Computed values

crystal & space group & system & method & remark & result \\
\hline
trigonal PtSe2 & P-3m1, trigonal & cleavage on the (0001) plane, 1T polytype & r²SCAN+rVV10 & this method missed its lab check; leaves out plastic flow and lattice trapping & Griffith mode-I fracture toughness (lowest over the crack front's directions) 0.106 MPa m^0.5; Griffith mode-I fracture toughness (highest over the crack front's directions) 0.107 MPa m^0.5 \\
cubic BN & F-43m, cubic & cleavage on the (111) plane & r²SCAN & this method missed its lab check; may depend on the slab's thickness; the slab has begun to turn into another phase; leaves out plastic flow and lattice trapping & Griffith mode-I fracture toughness 2.80 MPa m^0.5 \\
Pt2Si & I4/mmm & cleavage on the (001) plane & r²SCAN & this method missed its lab check; leaves out plastic flow and lattice trapping & Griffith mode-I fracture toughness (lowest over the crack front's directions) 0.76 MPa m^0.5; Griffith mode-I fracture toughness (highest over the crack front's directions) 0.79 MPa m^0.5 \\